Calculated properties

Compound  Symmetry  System  Theory  Result
D03 Cu3Al  -  Sb_{Al}, 1 in 8  WC  density of states N(E) averaged over approximately E_F ± 0.4 eV 0.268 states/eV per atom
Sc3GeTe2  Fddd  -  PBEsol  density of states N(E) averaged over approximately E_F ± 0.4 eV 0.411 states/eV per atom; Hill shear modulus 44.38 GPa; Hill-averaged Young's modulus 110.7 GPa; isotropic Poisson ratio (VRH) 0.247; isotropic aggregate V_P 4.880 km/s; transverse sound velocity v_t of the polycrystalline aggregate 2.829 km/s
scandium hafnium tin carbide (Sc3HfSn2C2)  P3m1  neutral Sc_{Hf}, 32-atom cell  HSE06  density of states N(E) averaged over approximately E_F ± 0.4 eV 0.288 states/eV per atom
Pt2Ni2Cu2Al9 intermetallic  P-3m1  -  vdW-DF3-opt1  density of states N(E) averaged over approximately E_F ± 0.4 eV 0.214 states/eV per atom
barium iridium oxide (Ba2IrO6)  P63mc  Rh_{Ir}, 1 in 4  r²SCAN  density of states N(E) averaged over approximately E_F ± 0.4 eV 0.514 states/eV per atom; spin polarisation near the Fermi level -45.43 %; net spin magnetic moment per cell 2.042 Bohr magnetons; largest local magnetic moment (spin contribution) 1.271 Bohr magnetons
strontium palladium phosphide (Sr2Pd5P2)  P4/mmm  -  r²SCAN  density of states N(E) averaged over approximately E_F ± 0.4 eV 0.350 states/eV per atom
Sc3Ir3BGe2  P31m  neutral Ge_{Ir}, 27-atom cell  PBEsol  density of states N(E) averaged over approximately E_F ± 0.4 eV 0.346 states/eV per atom
Sc2Zn intermetallic  Pnma  -  r²SCAN-L  density of states N(E) averaged over approximately E_F ± 0.4 eV 0.809 states/eV per atom